WN2 (P6422), (10-11) surface, 15.8 Å film / HSE06 / ionization potential (IP): 5.7 eV
Hf3Zr3FeBi2 (P-62m) / HSE06 / compression modulus: 119 GPa
orthorhombic Sc₄As₃Se (Cmmm), I-for-Se substitution, substitution level 1/4 / MS1 / mean density of states in a window of roughly ±0.4 eV centred on EF: 0.295 states/eV per atom
(0 1 0)-oriented monoclinic Au-Zn compound AuZn₅ surface (P2₁/m), d_slab = 12.0 Å / HSE12s / vacuum work function: 3.9 eV
monoclinic ordered BiSbSTe₀.₅Se₁.₅ (Cm) / PET-OMat-S+D3(BJ) (machine-learned potential) / Voigt–Reuss–Hill shear modulus: 16.97 GPa / aggregate Young's modulus Y (VRH): 43.43 GPa / maximum zone-centre phonon frequency ω_max of the modelled cell: 237.1 1/cm / formation energy referenced to the Cm phases of BiSbSTe₂ and BiSbSSe₂: 18.20 meV per atom / Hill-averaged Poisson ratio: 0.280
(1 0 0)-oriented tetragonal thallium indium bromide Tl₄InBr₅ surface (I4/m), d_slab = 10.3 Å / PBEsol / surface energy: 0.1 J m⁻²
monoclinic Bi₃PS₃ (P2₁/m), neutral P vacancy, 28-atom host supercell, chemical potentials taken from the elemental phases / r2SCAN / formation energy E_f: 1.4 eV
Pd4AuSnAs2 (Immm) / PBEsol / average bond length from Pd to its 9 closest atoms: 2.755 angstrom
orthorhombic YTaN₂O (Pmc2₁) / PBEsol / direction-averaged hole mass mh (harmonic mean): 0.892 m_0 / Voigt–Reuss–Hill shear modulus: 69.17 GPa / aggregate Young's modulus Y (VRH): 184.0 GPa / maximum zone-centre phonon frequency ω_max of the modelled cell: 876.6 1/cm / Hill-averaged Poisson ratio: 0.330 / longitudinal acoustic velocity (polycrystalline average): 5.792 km s⁻¹
(1 1 0)-oriented tetragonal Mg-Zn compound Mg₅Zn surface (P4/mmm), d_slab = 4.5 Å / PBEsol / surface energy: 0.8 J m⁻²
geikielite (magnesium titanate), In-for-Ti substitution, substitution level 1/8 / r2SCAN / total magnetization of the cell: 1 Bohr magnetons / highest spin magnetic moment among all atomic sites: 0.163 Bohr magnetons
tetragonal ordered Ta₀.₃₇₅Nb₀.₆₂₅ (P4/mmm) / MACE-MPA-0 (machine-learned potential) / mean atomic volume: 18 Å³/atom